DFT results

r2SCAN predicts that LaN (I4mm) has a G-modulus of 53 GPa.
r2SCAN gives orthorhombic K2Pt2Ge (Immm) a G-modulus of 25 GPa and a modulus of elasticity of 65 GPa.
r2SCAN predicts that CuGa3P2Se2 (P-4m2) has a G-modulus of 42 GPa and a modulus of elasticity of 108 GPa.
r2SCAN+rVV10 predicts that Li2ZnI4 (Fd-3m) has a G-modulus of 12 GPa and a modulus of elasticity of 32 GPa.
r2SCAN gives monoclinic V2F5 (C2/c) a G-modulus of 36 GPa and a modulus of elasticity of 92 GPa.
r2SCAN predicts that monoclinic RuBe3 (P2_1/c) has a G-modulus of 137 GPa and a modulus of elasticity of 332 GPa.
r2SCAN predicts that triclinic Zn(OH)2·H2O (P1) has a G-modulus of 13 GPa and a modulus of elasticity of 33 GPa.
r2SCAN+rVV10 gives rhombohedral Li3Ag3PbBr8 (R3m) a G-modulus of 12 GPa and a modulus of elasticity of 33 GPa.
r2SCAN gives tetragonal ZrPd5Si (P4/mmm) a G-modulus of 66 GPa and a modulus of elasticity of 177 GPa.
r2SCAN+rVV10 gives orthorhombic CsRbMgHg2Te4 (Ima2) a G-modulus of 8 GPa and a modulus of elasticity of 21 GPa.
r2SCAN gives tetragonal Hf4Ti2RhIr5Bi2Sb4 (P-4m2) a G-modulus of 66 GPa and a modulus of elasticity of 175 GPa.
r2SCAN predicts that rhombohedral CoAl(BO3)2 (R-3) has a G-modulus of 155 GPa and a modulus of elasticity of 381 GPa.